First-principles data

At the SevenNet-l3i5 (machine-learned potential) level, a neutral Mg-on-Zn antisite defect (Mg_{Zn}) (site 1 of 3) in MgZn5O6 (#12) (36-atom cell, from the pure elements) shows an energy of formation of -2.82 eV.

At the DFT-HSE06 level, the (110) facet of ordered Mg0.5Hg0.5Se (#122) (4.2 Å film) shows a mean nearest-neighbour distance of 2.525 Å, a height difference between the highest and lowest nuclei in the film of 2.632 Å and a min. internuclear distance of 2.502 Å.

According to HSE12+SOC, HfTa2MoC4 (C2/m) has a density of states N(E) averaged over approximately EF ± 0.2 eV of 0.267 states/eV per atom.

According to PBEsol+D3(BJ), GeSe2 (germanium diselenide) (#122) has a theoretical largest spacing between adjacent energy levels near the Fermi level of 1.775 eV and a theoretical E_LUMO − E_HOMO of 1.775 eV. Experimentally, GeSe2 (amorphous) has an optical gap of 2.24 eV (298 K, approximate).

According to r2SCAN+SOC, Si incorporated on the Ga sublattice (Si_{Ga}) (5-fold site) in La2ZnGa3Al4 (#115) (1 in 12) has a density of states N(E) averaged over approximately EF ± 0.4 eV of 0.374 states/eV per atom.

According to PET-OMAD-S (machine-learned potential), Sn2CdPb2SeTe4 (Amm2) has a highest Γ-point phonon frequency of the simulation cell of 145.3 cm-1.

At the r2SCAN+SOC level, Ti incorporated on the vanadium sublattice (Ti_{V}) (14-fold site) in V3Cr (#123) (1 in 24) shows a density of states N(E) averaged over approximately EF ± 0.4 eV of 1.369 states/eV per atom.

According to DFT-PBEsol, CrCoIr2 (#123) has a volume per atom of 12.4 Å³/atom.

According to DFT-PBEsol, the (100) surface of TiFePt2 (I4/mmm) (5.8 Å film) (remark: doubtful) has an E_vac − EF of 4.72 eV.

At the DFT-r2SCAN level, a (11-20)-oriented slab of VTlF2 (about 10 Å thick (on the ordered crystal's own axes)) shows an E_vac − EF of 2.94 eV.

According to PBEsol+D3(BJ), a sheet of AsO2 (Pnma) (1 layer) has a theoretical bandgap energy of 3.67 eV.

According to WC, Au substituting for Ni in Rh3NiZn4 (P4/mmm) (1 in 4) has a density of states N(E) averaged over approximately EF ± 0.4 eV of 0.595 states/eV per atom.

According to DFT-PBEsol, a neutral Mn-on-Te antisite defect (Mn_{Te}) (next to 2 Mn and 1 Ti) in a sheet of Ti2MnTe6 (27-atom cell) has a distance between the outermost atomic planes of 3.637 Å, an avg. 1NN radial relaxation around the defect (+ outward, − inward) of 0.284 Å and a largest atomic shift in the host crystal of 0.371 Å.

At the DFT-PBEsol level, a (110)-oriented slab of MgSc2Ir (about 9 Å thick (on the ordered crystal's own axes), with Rh for the outermost Ir) shows a density of states N(E) averaged over approximately EF ± 0.2 eV of 0.867 states/eV per atom.

At the r2SCAN+rVV10 level, a 2D form of CaGe2As2 (#166) (2 layers) shows a theoretical bandgap energy of 0.25 eV.

At the DFT-HSE06 level, the (100) facet of Ba4SbTe2Br (#139) (10.3 Å film) shows a theoretical bandgap energy of 1.30 eV.